First-principles data

crystal  space group  theory  unit-cell parameter a [angstrom]  cell parameter along the c axis [angstrom]
Sr3Fe2GaO9  No. 164  DFT (r2SCAN)  5.412  6.637